Computed values

polar orthorhombic HfO2 in Pca21, no. 29, C(O)-V(O) complex, most stable configuration of each charge state
functional: HSE06
remark: not checked against measurements
slope of the formation energy with tensile biaxial strain in the (001) plane (charge -4, Fermi level at the valence band top): -132 meV/%
slope of the formation energy with tensile strain under uniaxial stress along [100] (charge -4, Fermi level at the valence band top): 93 meV/%